Within RPBE//rev-vdW-DF2, the reaction SiH3CH3* → SiH2CH3* + H* on Si-terminated MnP-type RhSi(011) (axes b < a < c) precovered with 4.4 CH2CHCH2 per nm² (surface cell area 1.58 nm²) (remark: the barrier may be too high, as the path starts above the reactants' lowest state; the saddle is mainly another motion than the bond's breaking; the reactant is unbound in this method, so this means little) is found to have an intrinsic activation energy of the surface step, from the adsorbed reactant of 1.98 eV. Re2 supported on trimethylsilylated α-cristobalite SiO2(101) with OSiMe3 and OH surface densities of 2.4 and 2.4 nm⁻², respectively (non-reacted adsorption configuration) was studied in rev-vdW-DF2 (remark: the same calculation in r2SCAN+rVV10 missed its lab check; may include a change of the surface itself; an atom lies within the surface; rests on an intact structure that is metastable against reacting with the surface), where its energy of the heaped or upright form relative to the flat-lying form equals -0.52 eV.